Calculated properties

| Formula | Space group | Method | Result |
|---|---|---|---|
| tetragonal NaPb2AcS4 | I4/mmm, No. 139 | r²SCAN+rVV10 | electron DOS effective mass 0.40 mₑ; effective DOS Nc (T = 300 K) 6.3e+18 per cm³; E_CB2 − E_CB1 0.31 eV; hole effective mass mp* 0.18 mₑ; hole density-of-states effective mass 0.27 mₑ; Nv at 300 K 3.6e+18 per cm³ |
| K2TlMnBr6 | P-1 | r²SCAN+U+rVV10 | electron DOS effective mass 1.7 mₑ; effective DOS Nc (T = 300 K) 5.5e+19 per cm³; separation between the lowest conduction band and the next one of the same spin 0.02 eV; hole effective mass mp* 2.4 mₑ; hole density-of-states effective mass 2.7 mₑ; Nv at 300 K 1.1e+20 per cm³ |
| monoclinic Fe4OF6 | C2/c, No. 15 | r²SCAN+U | electron DOS effective mass 0.57 mₑ; effective DOS Nc (T = 300 K) 1.1e+19 per cm³; separation between the lowest conduction band and the next one of the same spin 0.86 eV; hole density-of-states effective mass 42 mₑ; Nv at 300 K 6.8e+21 per cm³; ΔE to next VB (same spin) 0.00 eV |
| triclinic AgBiP2S6 | P-1, No. 2 | r²SCAN+rVV10 | electron DOS effective mass 0.44 mₑ; effective DOS Nc (T = 300 K) 7.3e+18 per cm³; E_CB2 − E_CB1 0.91 eV; hole effective mass mp* 2.0 mₑ; hole density-of-states effective mass 3.6 mₑ; Nv at 300 K 1.7e+20 per cm³ |